formula  space group  method  result
Ba$_{6}$In$_{2}$O  Fm$\bar{3}$m  r²SCAN  magnetic moment at the In site -0.10 μ_B; magnetic moment at the O site 0.03 μ_B
Se$_{4}$UY  C2/m  HSE06  computed minimum direct band gap 1.77 eV
La2Cu7Ga3  P2/m  r²SCAN  number of electrons in occupied 5d states per La atom 2.5; occupied La 5d band center relative to the Fermi level -2.42 eV; number of electrons in occupied 4f states per La atom 0.2; occupied La 4f band center relative to the Fermi level -2.12 eV; number of electrons in occupied 3d states per Cu atom 9.7; occupied Cu 3d band center relative to the Fermi level -3.16 eV
Li3MnFe2(BO3)3  P1  r2SCAN+U  distance to the convex hull 5 meV/atom; calculated density 3.40 g/cm³